## oxygen vacancy (V_O) close to the interface between amorphous HfO₂ and amorphous InGa₃Zn₂O₈, interface 2, depth 5.0 Å into a-InGa₃Zn₂O₈, CN(Ga) = 2, CN(In) = 1
HISS results
remark: one site in one model; a metastable level in HSE06; includes a wider rearrangement of the stack; the same calculation in HSE06 missed its lab check
transition level above valence band of amorphous InGa3Zn2O8 (+1/0): 2.55 eV

## V_Ga near the a-Al₂O₃/a-InGa₃Zn₂O₈ interface, 2.2 Å into the a-InGa₃Zn₂O₈ from interface 1
TASK results
remark: one site in one model; a metastable level in HSE06; the glass itself may hold the carrier; the defect moves or rebonds away from this site; the same calculation in HSE06 missed its lab check
transition level above valence band of amorphous InGa3Zn2O8 (-2/-3): 0.34 eV